* metal-ferroelectric-metal stack of (111)-oriented Pca2_1 Hf₀.₅Zr₀.₅O₂ and Rh(111) electrodes at zero bias, 6 cation planes thick, ordered alloy, fcc Rh strained to fit the film, abrupt single-domain model, polarization counted from cubic fluorite, polarized from bottom to top, with one O vacancy just under cation plane 2 from the bottom (by its place in the cubic fluorite), on a site that is fourfold in the bulk, one per 45 Å², neutral cell: r²SCAN+rVV10 (remark: not checked against measurements; includes a local reversal of the film's polarization; the defect may be spread over several sites) VFE (uncorrected, relative to O₂ at 0 K) 4.97 eV
* diffusion of Ti along the Mo(110)–β-Si₃N₄(0001) coincidence boundary, 15:2 surface unit cells, twist angle 19.5°, in-plane strain in Si₃N₄ of 3.6% and 1.5%: PBEsol (remark: the same calculation in r2SCAN missed its lab check; an idealized interface) energy barrier for migration along [1̄11] of the pair formed by Ti on a Mo site and a Mo vacancy 3.03 eV, energy barrier for migration along [11̄2] of the pair formed by Ti on a Mo site and a Mo vacancy 3.03 eV, Ti interstitial/interstitialcy migration energy, [1̄11] direction 3.93 eV, Ti interstitial/interstitialcy migration energy, [11̄2] direction 3.75 eV
* H₂/fluorinated w-ZnO(101̄0) (11.9 F nm⁻²), undissociated, 0.75 molecules/nm²: rev-vdW-DF2//r²SCAN+rVV10 (remark: not checked against measurements; the surface is metastable, as it has a lower form) adsorption energy E_ads (negative = exothermic) -0.07 eV
* surface reaction SiH₂(CH₃)₂_ads → SiH(CH₃)₂_ads + H_ads on single-crystal W(110): harmonic transition-state theory on RPBE//rev-vdW-DF2 (remark: it probably has a faster way to split) log10 kf(200 °C) in s⁻¹ 12.5, log10 kf(300 °C) in s⁻¹ 12.6, log10 kf(400 °C) in s⁻¹ 12.6, base-10 logarithm of the per-site reverse rate constant in s⁻¹ at 300 °C and unit coverages 10.5, log10 of the probability of reaction per surface impingement from the gas at 300 °C 0.0
* amorphous indium-gallium oxide (1:1 In:Ga), In atom (bonded to 6 O at 2.07 to 2.45 Å), pristine, quenched model 7: LAK on r²SCAN geometries (remark: such values missed their lab check, which had only other elements; a learned potential made the glass) C_Q(¹¹⁵In) 207 MHz
* amorphous In-Ga-Zn oxide (In:Ga:Zn = 1:4:1), O atom (bonded to 2 Ga and 2 Zn; 2.70 Å from the defect) at interstitial H (charge -1; as H on metal; nearest metals Ga at 1.7 Å, Zn at 1.9 Å, Ga at 2.5 Å, Ga at 2.6 Å and Ga at 3.2 Å): HSE06 on r²SCAN geometries (remark: such values missed their lab check; a learned potential made the glass; usually not the lowest form at this charge) oxygen-17 quadrupolar coupling C_Q -4.01 MHz
* amorphous indium-zinc oxide (1:1 In:Zn), O atom (bonded to 2 In and 2 Zn; 2.77 Å from the defect) at an O vacancy with one H 2.0 Å away (charge -1; as H on metal; the missing O was bonded to 1 In and 3 Zn; the metals nearest to the vacant site are In at 1.6 Å, Zn at 1.9 Å, Zn at 2.1 Å, Zn at 2.6 Å and Zn at 3.3 Å): HSE06 on r²SCAN geometries (remark: such values missed their lab check; a learned potential made the glass; it may ionize in a larger cell; metals trap two of the electrons, and in HSE06 such forms are almost never as stable as charge +1; the sign means little, as η is near 1) oxygen-17 quadrupolar coupling C_Q 1.45 MHz
* hexagonal TaSi₂ (space group #180), C interstitial defect (Cᵢ), P_CH₄ = P_H₂ = 1 bar, solid solution only, compounds not considered: RPBE on rescaled r²SCAN geometries (remark: not checked against measurements) base-10 logarithm of the solid solubility of carbon at 100 °C in atoms per matrix atom -53.8, base-10 logarithm of the solid solubility of carbon at 400 °C in atoms per matrix atom -27.7, base-10 logarithm of the solid solubility of carbon at 800 °C in atoms per matrix atom -15.3